Calculated properties

DFT-r2SCAN gives Hf4AgHg2N2 (P2/m) a shear modulus of 68 GPa and a Young's modulus of 176 GPa.

r2SCAN+rVV10 gives Rb4TeSe (P21/m) a shear modulus of 6 GPa and a Young's modulus of 16 GPa.